Computed values

With DFT (LDA), we obtain for KZn2BO3Cl2 [R32] (+1.5% biaxial strain in the (0001) plane) a cell volume per atom of 20 Å³/atom.

Calculations on Pd2CuSn4 intermetallic [R-3m] (at 1 GPa) with r2SCAN+SOC yield a cell volume per atom of 21 Å³/atom.